First-principles data

Ti2Mo2CN3 in Imm2, +2.25% shear strain between [001] and [100] by r2SCAN → N(E) within ~0.2 eV of E$_{F}$ 0.347 states/eV per atom, E$_{strained}$ − E$_{unstrained}$ 2.770 meV per atom, τ$_{shear}$ 3.961 GPa
TaNb2N3 in P-6m2, +2.25% biaxial strain in the (0001) plane by PBEsol → N(E) within ~0.2 eV of E$_{F}$ 0.109 states/eV per atom, E$_{strained}$ − E$_{unstrained}$ 25.06 meV per atom, direction-averaged in-plane stress σ$_{ip}$ (positive for tension) 16.28 GPa
GeScInSe4 in I-4m2, +3% biaxial strain in the (001) plane, other dimensions held by LDA (remark: doubtful) → N(E) within ~0.2 eV of E$_{F}$ 0.247 states/eV per atom
ordered Hf$_{0.5}$Ti$_{0.5}$Se$_{2}$, two-dimensional crystal by revPBE (remark: doubtful) → N(E) within ~0.2 eV of E$_{F}$ 0.137 states/eV per atom
InVO3 in R3c, -2.4% uniaxial strain along [0001] by PBEsol → N(E) within ~0.2 eV of E$_{F}$ 0.589 states/eV per atom, DOS spin polarization near E$_{F}$ 95.53 %, maximum spin magnetic moment on a single atom 1.434 Bohr magnetons, E$_{strained}$ − E$_{unstrained}$ 2.080 meV per atom, uniaxial normal stress (compression negative) -2.435 GPa
Sr$_{2}$TiRuO$_{6}$ in P4/mmm, +3% biaxial strain in the (001) plane by r2SCAN → N(E) within ~0.2 eV of E$_{F}$ 0.330 states/eV per atom
HfTiN2 in P-3m1 by LAK (remark: doubtful) → N(E) within ~0.2 eV of E$_{F}$ 0.329 states/eV per atom
Sc2Sb2SeSTe4 in Imm2 by PBE (remark: doubtful) → N(E) within ~0.2 eV of E$_{F}$ 0.470 states/eV per atom